Q: What does DFT-r2SCAN give for tetragonal Np [P4/nmm, tetragonal] (under biaxial strain of +2% in the (001) plane)?
A: The a-axis lattice constant is 4.662 Å, the lattice constant c is 3.411 Å, the density ρ is 21.24 g/cm^3, the average distance from each atom to its closest neighbor is 2.552 Å, the shortest bond length from Np to its first coordination sphere is 2.552 Å and the maximum distance from Np to its first-shell neighbors is 2.552 Å.
As measured, unstrained Np (β (Ad), P4/nmm) has a = 4.9, c = 3.39 Å (form stable at 278-540 C). As measured, unstrained Np (β, tetragonal, P4/nmm) has a density of 19.379 g/cm³.

Q: What does DFT (LDA) give for MnP-type TeZr [Pnma, orthorhombic]?
A: The average DOS within approximately ±0.2 eV of the Fermi level is 0.437 states/eV per atom.

Q: What does DFT-PBEsol give for monoclinic Au2MnS3SiTe [Cm, monoclinic]?
A: The mean distance between the manganese site and the 6 closest atoms is 2.683 Å.

Task: estimate the rVV10 result for monoclinic O6Pd2SeTe [Cm, monoclinic] (uniaxial strain ε = +2% along [010]) (remark: doubtful).
Answer: conduction-band effective mass 1.52 mₑ

Q: What does DFT-PBEsol give for AgKMnTe2 [I-4m2]?
A: The average volume per atom is 28 Å^3/atom.

Task: estimate the DFT-r2SCAN result for rhombohedral CaN2Zr [R-3m, rhombohedral].
Answer: average volume per atom 13 Å^3/atom

Task: estimate the DFT-PBEsol result for Nb4C5 [I4/m].
Answer: average volume per atom 12 Å^3/atom

Task: estimate the DFT-PBEsol result for orthorhombic AuBa2Sr [Pmmn, orthorhombic].
Answer: average DOS within approximately ±0.2 eV of the Fermi level 1.060 states/eV per atom

Q: What does DFT-r2SCAN give for tetragonal Fe2GeSbZr2 [I-42d, tetragonal] (magnetic moments reversed on every other (001) plane)?
A: The a-axis lattice constant is 6.109 Å, the lattice constant c is 12.16 Å, the density ρ is 7.152 g/cm^3 and the average distance from each atom to its closest neighbor is 2.607 Å.

Task: estimate the DFT-HSE06 result for monoclinic BBaLaS4 [C2/m, monoclinic].
Answer: calculated direct band gap 2.992 eV

Q: What does vdW-DF give for Ni7Al [I4/mmm]?
A: The average DOS within approximately ±0.2 eV of the Fermi level is 1.247 states/eV per atom, the degree of spin polarisation around EF is -68.64 % and the largest on-site spin moment is 0.450 μB.

Q: What does DFT-HSE06 give for tetragonal Co2MnRh5 [I4/mmm, tetragonal]?
A: The calculated bandgap is 0.0 eV.

Task: estimate the AK13 result for C18H8N4O2 [C2/m] (remark: doubtful).
Answer: hole effective mass mh* harmonically averaged over directions 3.293 mₑ

Q: What does MACE-MPA-0 (machine-learned potential) give for hexagonal Co3Cr [P6_3/mmc, hexagonal]?
A: The enthalpy of formation is 0.0 eV/atom.

Q: What does DFT-r2SCAN give for face-centered cubic Pd?
A: The average DOS within approximately ±0.2 eV of the Fermi level is 2.176 states/eV per atom, the mean carrier speed at the Fermi energy is 2.918 10⁵ m/s, the G_VRH is 46.68 GPa, the isotropic Young's modulus in the Voigt–Reuss–Hill (VRH) scheme is 129.2 GPa, the C11 is 216.8 GPa and the C12 is 169.4 GPa.
In the lab, Pd (Fm-3m) shows a shear modulus of 48.1 GPa (293 K), a Young's modulus of 123 GPa (polycrystal, 293 K), a C11 of 227 GPa (cubic, single crystal, 298 K, adiabatic) and a C12 of 176.04 GPa (single crystal, 300 K).

Task: estimate the HSE06+D3(BJ) result for monoclinic C5H4N2O2 [P2_1/m, monoclinic].
Answer: calculated bandgap 4.4 eV